Simulation summary

## ordered Na0.75Li0.25Br (space group Pm-3m)
PBEsol results
calculated density: 3.324 g/cm3
mean distance to the closest neighbouring atom: 2.912 Å
unit-cell edge length a: 5.825 Å
average bond length from Na to its 6 closest atoms: 2.912 Å
average bond length from Li to its 6 closest atoms: 2.912 Å

## Sn2PtSe6 (space group P-31m), (0001) in-plane biaxial strain of -0.75%
rVV10 results
remark: without LO-TO splitting
highest phonon wavenumber at q = 0 (without LO–TO splitting): 215 cm^-1

## ordered Cd0.5Hg0.5S0.75Se0.25 (space group Amm2)
Stillinger-Weber (force field) results
bulk modulus: 61 GPa

## VFe3O6 (space group R3)
PBEsol results
remark: not the ground state; doubtful: the result may have an error that comes from the set-up or the analysis
highest zone-center phonon frequency of the computed cell: 608.4 cm^-1

## AgHg2BSe2S2 (space group Pmn2_1)
PBEsol results
formation enthalpy: -0.20 eV per atom

## In4Ga3N3As4 (space group R3m)
r2SCAN results
density of states within about 0.4 eV of the Fermi energy: 0.081 states/eV per atom

## CuSnBi (space group P6_3mc)
r2SCAN results
minimum optical phonon frequency ω_min at the Γ point (imaginary modes negative): 28.41 cm^-1

## Cu2AlInSeSTe2 (space group P1)
PET-MAD-S 1.6+D3(BJ) (machine-learned potential) results
formation enthalpy: -0.52 eV per atom

## MgHfZrIn3 (space group I4/mmm)
PBEsol results
formation enthalpy: -0.22 eV per atom

## Rb2SCl6 (space group Fm-3m), uniaxial strain ε = +1% along [111]
r2SCAN results
remark: without LO-TO splitting
highest phonon wavenumber at q = 0 (without LO–TO splitting): 343 cm^-1

## Hf3ZrCN2 (space group I4mm)
optB88-vdW results
theoretical band-gap energy: 0.00 eV

## Ta3CuAl2 (space group Pm)
HSE12+SOC results
density of states within about 0.2 eV of the Fermi energy: 0.403 states/eV per atom

## ordered InSBr0.5I0.5 (space group Pmm2)
rVV10 results
effective mass of electrons: 0.19 mₑ

## CdAlSbSe (space group R3m)
PBEsol results
formation enthalpy: -0.37 eV per atom

## ordered Hg0.4Zn0.6S0.2Se0.8 (space group R3m), (11-20) in-plane biaxial strain of +3.6%
PBEsol results
theoretical band-gap energy: 0.00 eV

## TaNbSi (space group Fmmm)
r2SCAN results
mean atomic volume: 16.2 A^3/atom